DFT results

formula & symmetry & theory & result \\
\hline
MoAl6 & Cmcm & DFT-r2SCAN & number of 4d electrons per molybdenum atom in filled states 6.0; barycentre of the filled part of the Mo 4d band referenced to the Fermi energy -2.01 eV; number of 3p electrons per aluminum atom in filled states 2.0; barycentre of the filled part of the Al 3p band referenced to the Fermi energy -3.72 eV \\
Zr$_{4}$CuGa$_{3}$ & Pmm2 & DFT-r2SCAN & number of 4d electrons per zirconium atom in filled states 3.0; barycentre of the filled part of the Zr 4d band referenced to the Fermi energy -1.48 eV; number of 3d electrons per copper atom in filled states 9.6; barycentre of the filled part of the Cu 3d band referenced to the Fermi energy -3.39 eV; number of 4s electrons per gallium atom in filled states 1.1; barycentre of the filled part of the Ga 4s band referenced to the Fermi energy -6.57 eV \\
Cu3InTiTe4 & P21/m & r²SCAN+rVV10 & number of 3d electrons per copper atom in filled states 9.8; DOS-weighted average of E − E$_{VBM}$ over occupied Cu 3d states -2.76 eV; number of 5s electrons per indium atom in filled states 1.9; DOS-weighted average of E − E$_{VBM}$ over occupied In 5s states -4.08 eV; number of 5p electrons per indium atom in filled states 1.0; number of 3d electrons per titanium atom in filled states 2.9 \\
VNi$_{12}$Sb$_{3}$ & P4/mmm & DFT-r2SCAN & number of 5p electrons per antimony atom in filled states 3.6; barycentre of the filled part of the Sb 5p band referenced to the Fermi energy -5.46 eV \\
Ti$_{4}$GeSiN$_{2}$ & P-6m2 & DFT-r2SCAN & number of 3d electrons per titanium atom in filled states 2.8; barycentre of the filled part of the Ti 3d band referenced to the Fermi energy -2.96 eV; number of 4s electrons per germanium atom in filled states 1.4; barycentre of the filled part of the Ge 4s band referenced to the Fermi energy -9.18 eV; number of 4p electrons per germanium atom in filled states 2.9; barycentre of the filled part of the Ge 4p band referenced to the Fermi energy -3.79 eV \\
Na2USe3 & #12 & r²SCAN+rVV10 & number of 6d electrons per uranium atom in filled states 2.4; number of 5f electrons per uranium atom in filled states 2.9; barycentre of the filled part of the U 5f band referenced to the Fermi energy -1.05 eV; number of 4p electrons per selenium atom in filled states 4.7; barycentre of the filled part of the Se 4p band referenced to the Fermi energy -2.74 eV \\
La$_{3}$Mn$_{2}$N$_{5}$ & Immm & DFT-r2SCAN & number of 5d electrons per lanthanum atom in filled states 1.5; barycentre of the filled part of the La 5d band referenced to the Fermi energy -2.33 eV; number of 4f electrons per lanthanum atom in filled states 0.2; barycentre of the filled part of the La 4f band referenced to the Fermi energy -1.48 eV; number of 3d electrons per manganese atom in filled states 5.1; barycentre of the filled part of the Mn 3d band referenced to the Fermi energy -3.18 eV \\
Zr$_{2}$GaSn & P2$_{1}$/m & DFT-r2SCAN & number of 4d electrons per zirconium atom in filled states 3.1; barycentre of the filled part of the Zr 4d band referenced to the Fermi energy -1.74 eV; number of 4s electrons per gallium atom in filled states 1.1; barycentre of the filled part of the Ga 4s band referenced to the Fermi energy -6.70 eV; number of 4p electrons per gallium atom in filled states 2.4; barycentre of the filled part of the Ga 4p band referenced to the Fermi energy -2.62 eV \\